First-principles data

With HSE06 hybrid DFT, we obtain for the SrBe2P2(100) surface in I4/mmm (film thickness 9.1 Å) a CBM depth below vacuum of 3.68 eV.

With HISS, we obtain for the BaMnAs2O8(100) surface in C2/m (film thickness 12.1 Å) (remark: not the ground state) a CBM depth below vacuum of 5.32 eV.